{"compound": "K₃HCl₂", "space_group": "Immm", "method": "r2SCAN+rVV10", "absolute value of eQV_zz/h at the chlorine nucleus [MHz]": 0.852, "max. NQR freq. (Cl) [MHz]": 0.442}
{"compound": "HfZrSbAs", "space_group": "P3̄m1", "method": "DFT-r2SCAN", "absolute value of eQV_zz/h at the zirconium nucleus [MHz]": 8.77, "max. NQR freq. (Zr) [MHz]": 2.63, "Sb-site V_zz [×10²¹ V/m²]": -3.25, "Sb-site field-gradient asymmetry parameter": 0.00, "absolute value of eQV_zz/h at the antimony nucleus [MHz]": 42.7, "max. NQR freq. (Sb) [MHz]": 12.8}
{"compound": "Nb₂MnGa₃", "space_group": "R3̄m", "method": "DFT-r2SCAN", "absolute value of eQV_zz/h at the manganese nucleus [MHz]": 7.52, "max. NQR freq. (Mn) [MHz]": 2.24, "Ga-site V_zz [×10²¹ V/m²]": -7.27, "Ga-site field-gradient asymmetry parameter": 0.33, "absolute value of eQV_zz/h at the gallium nucleus [MHz]": 30.0, "max. NQR freq. (Ga) [MHz]": 15.3}
{"compound": "CaLaZnSi₃", "space_group": "Fmmm", "method": "DFT-r2SCAN", "absolute value of eQV_zz/h at the lanthanum nucleus [MHz]": 8.82, "max. NQR freq. (La) [MHz]": 1.84, "Zn-site V_zz [×10²¹ V/m²]": 3.20, "Zn-site field-gradient asymmetry parameter": 0.32, "absolute value of eQV_zz/h at the zinc nucleus [MHz]": 9.44, "max. NQR freq. (Zn) [MHz]": 2.78}